Computed values

- amorphous phase of In-Ga-Zn-O with 1:3:6 cation stoichiometry, O atom (bonded to 1 Ga and 3 Zn; 3.36 Å from the defect) at an O vacancy with one H 4.0 Å away (charge -1; as H on metal; the missing O was bonded to 2 Ga and 2 Zn; the metals nearest to the vacant site are Ga at 1.3 Å, Zn at 1.8 Å, Zn at 2.0 Å, Zn at 3.1 Å and Ga at 3.6 Å): HSE06 on r²SCAN geometries (remark: such values missed their lab check; a learned potential made the glass; metals trap two of the electrons, and in HSE06 such forms are almost never as stable as charge +1; includes a lasting rearrangement of the glass) quadrupole coupling C_Q of ¹⁷O 2.50 MHz
- N-vacancy center plus extra H in the near-interface region of the Si2N2O/Si(001) structure, 0.2 Å into the Si from interface 1: r2SCAN (remark: one site in one model; the defect moves or rebonds away from this site; includes a wider rearrangement of the stack; not checked against measurements) passivation reaction energy (negative if exothermic) exchanging atoms with H2 molecules (Fermi level at mid-gap of Si) -0.86 eV
- one Ne atom on free-standing monolayer 1H-WS2 with a vacancy of one W and three of its S neighbours (cut from the upper face): r²SCAN+rVV10 (remark: r2SCAN+rVV10 missed its lab check on the few such cases measured; the defect has reconstructed, with an atom moved to another site) energy relative to the free gas (at the transition state for passing through) 2.53 eV, adsorption energy (in its physisorption well on the upper side, negative if bound) -0.073 eV, adsorption energy (in its physisorption well on the way out below, negative if bound) -0.095 eV, barrier to pass through the sheet from its physisorption well on the upper side 2.60 eV
- one H substituting for O in amorphous Ga-Sn-Zn oxide (Ga:Sn:Zn = 1:2:4), mean over sites: HSE06 (relaxed in HSE06) (remark: a learned potential made the glass; not checked against measurements) reaction energy per H of filling the vacancy from H2 gas (negative if favourable) (charge 0 when empty and +1 when filled, Fermi level at the conduction band minimum) -0.41 eV, reaction energy per H of filling the vacancy from H2 gas (negative if favourable) (charge +2 when empty and +1 when filled, Fermi level at the conduction band minimum) -0.92 eV